Calculated properties

AgSrSi (I4̄m2), Zn substitutional on Ag (Zn_{Ag}), 1/10 substitution by r2SCAN -> density of states N(E) averaged over approximately E_F ± 0.4 eV 0.504 states/eV per atom
Cu2In (Fd-3m), neutral B interstitial, 24-atom cell by HSE12s -> density of states N(E) averaged over approximately E_F ± 0.4 eV 0.173 states/eV per atom
manganese (P6₃/mmc) by PBEsol -> density of states N(E) averaged over approximately E_F ± 0.4 eV 1.305 states/eV per atom
Cu₃Pt₆W₂Mo (Cmmm) by r2SCAN+SOC -> density of states N(E) averaged over approximately E_F ± 0.4 eV 0.494 states/eV per atom
In₂GeSTe₂ (I4mm) by LDA -> density of states N(E) averaged over approximately E_F ± 0.4 eV 0.402 states/eV per atom
U₃As₄ (I4̄3d), neutral U vacancy (V_{U}), 28 atoms/cell by HSE06 -> density of states N(E) averaged over approximately E_F ± 0.4 eV 0.329 states/eV per atom, spin polarisation in the vicinity of the Fermi level 45.26 %, total spin moment m_s of the cell 18.18 μ_B, highest spin moment of any atom 1.870 μ_B
Sn₁₂AuPd₆ (R3̄), neutral Au self-interstitial (Auᵢ), 38 atoms/cell by r2SCAN-L (remark: doubtful) -> density of states N(E) averaged over approximately E_F ± 0.4 eV 0.445 states/eV per atom
Pt3Cu2Al10 (C2/m), neutral Al interstitial, 45-atom cell by r2SCAN+SOC -> density of states N(E) averaged over approximately E_F ± 0.4 eV 0.315 states/eV per atom
Pd₂USi₂ (Fmmm), Cd substitutional on Pd (Cd_{Pd}), 1/12 substitution by BEEF-vdW -> density of states N(E) averaged over approximately E_F ± 0.4 eV 1.265 states/eV per atom, total spin moment m_s of the cell 0.000 μ_B, highest spin moment of any atom 2.220 μ_B
Hf3TaAl2C2 (P3m1) by r2SCAN+SOC -> density of states N(E) averaged over approximately E_F ± 0.4 eV 0.306 states/eV per atom
Ga₉Cu₂Ca₃ (Immm) by HSE06 -> density of states N(E) averaged over approximately E_F ± 0.4 eV 0.202 states/eV per atom
Ni₅TiSi (P4/mmm), Ag substitutional on Ni (Ag_{Ni}) (12-fold site), 1/20 substitution by optB86b-vdW -> density of states N(E) averaged over approximately E_F ± 0.4 eV 0.584 states/eV per atom